Simulation summary

N-type conduction in tetragonal CuAl3P2Se2 (P-4m2) was studied in r2SCAN + spin-orbit coupling (remark: The undoped crystal's own electrons and holes change the coefficient by 10 μV/K or more up to 10¹⁸ per cm³ at 900 K, and the second set's often at heavier doping and lower temperature too. Those values hang on the gap, and on giving electrons and holes the same relaxation time. r2SCAN usually makes a gap too narrow. HSE06 gives these bands a gap of 1.87 eV), where its Seebeck coefficient at 600 K (doping 1e+18 per cm³) equals -569 μV/K, its Seebeck coefficient at 600 K (doping 1e+19 per cm³) equals -372 μV/K, its Seebeck coefficient at 600 K (doping 1e+20 per cm³) equals -186 μV/K and its Seebeck coefficient at 600 K (doping 1e+21 per cm³) equals -58 μV/K.